Simulation summary

## K2BaSrAs2 [Pmc21]
r²SCAN+rVV10 results
net magnetic moment μ: 0.00 μ_B/atom

## orthorhombic Pt2ZrSi [Cmcm]
r2SCAN results
net magnetic moment μ: 0.00 μ_B/atom

## cubic SmBi3 [Im-3m]
r²SCAN+rVV10 results
remark: 4f moments left out
net magnetic moment μ: 0.00 μ_B/atom

## orthorhombic Ba2YInSe5 [Cmc2_1]
r²SCAN+rVV10 results
net magnetic moment μ: 0.00 μ_B/atom